First-principles data

| formula | system | functional | remark | result |
|---|---|---|---|---|
| *AlH(CH<sub>3</sub>)<sub>2</sub>F + *RhF<sub>5</sub> → *Rh(CH<sub>3</sub>)F<sub>5</sub> + *AlH(CH<sub>3</sub>)F on the mixed Al/Rh-terminated RhAl(110) surface | - | RPBE//rev-vdW-DF2 | this method puts whole depositions too far uphill; a pose with a barely broken bond is lower | reaction energy at infinite separation of the adsorbed species 0.57 eV |
| BPSG oxide with atomic ratios B/Si = 3/14 and P/Si = 2/14 (simulation cell Si<sub>28</sub>B<sub>6</sub>P<sub>4</sub>O<sub>75</sub>) | reaction B-O + H2O → B-OH + H-O of one molecule with one B-O bond, at one 1.37 Å bond picked as typical, with the attacked B bonded to 3 O, and the leaving O to 1 B and 1 Si at an angle of 138° to the bond | r2SCAN+rVV10 | this method missed its lab check on reaction energies; the glass is a bond-switching model | product-state energy with the free molecule plus empty glass as the zero of energy (negative = more stable) -0.27 eV |
| bare Ru(0001) | reaction [C4H10O3P]H* + Hf(NEtMe)4 → [C4H10O3P]Hf(NEtMe)3* + HNEtMe (Hf(NEtMe)4 = tetrakis(ethylmethylamido)hafnium) at a full inhibitor layer of butylphosphonic acid (bound by BuPO3H2 → PC4H10O3* + ½ H2; 5.7 per nm²), less one molecule per cell,, 1.57 nm² cell | optB88-vdW//r2SCAN+rVV10 | not checked against measurements; a chelated product may be lower; a product has no bond to the surface, and might desorb; the reference layer relaxed to a lower form | E(adsorbed products) − E(separated reactants) -1.87 eV |
| β-Si<sub>3</sub>N<sub>4</sub>(0001) surface with 6.0 NH<sub>2</sub>/nm² and 6.0 NH/nm² | reaction N-H* + N-SiH2(NHtBu)* → (N)2SiH2* + tBuNH2 (later ligand exchange; following N-H* + SiH2(NHtBu)2 → N-SiH2(NHtBu)* + tBuNH2; the grafted Si is bonded to one NH of the surface), 1.50 nm² cell | r2SCAN+rVV10 | not checked against measurements | E<sub>rxn</sub> to fully separated products 0.66 eV; pre-desorption reaction energy (to adsorbed products) 0.35 eV; energy of desorption of the gaseous product 0.30 eV |